Computed values

harmonic transition-state theory on rev-vdW-DF2 predicts that the reaction Ir(CH2CHCHCH2)(Cp)* → Ir(cyclo[CCHCHCHCH])(CH2CHCHCH2)* + H* on Ir(100) (remark: this method missed its lab check on barriers) has a log10(kf/s⁻¹) at 200 °C of 7.0, a log10(kf/s⁻¹) at 300 °C of 8.1, a log10(kf/s⁻¹) at 400 °C of 8.9 and a log10 of the reactive uptake coefficient per gas-surface collision at T = 300 °C of 0.0.
harmonic transition-state theory on rev-vdW-DF2 gives the reaction Ru(dmpd)2* + H* → Ru(dmpd)* + Hdmpd* on Ru(0001) precovered with 10.1 H per nm² (1.59 nm² cell, Hdmpd: 2,4-dimethyl-1,3-pentadiene, dmpd: 2,4-dimethylpentadienyl) (remark: this method missed its lab check on clean surfaces' barriers; the barrier may be far too high, as the path may not begin at the reactant's lowest pose; the layer rearranges into a higher form than its reference, and a lower one may exist; the search may have missed a lower arrangement of the layer; the path may rise further; a lower path may have been missed; only an estimate, as no saddle converged; may be too fast, as any rise to the separated fragments isn't counted) a base-10 logarithm of the per-site forward rate constant in s⁻¹ at 200 °C and unit coverages of 0.1 and a base-10 logarithm of the per-site forward rate constant in s⁻¹ at 300 °C and unit coverages of 2.2.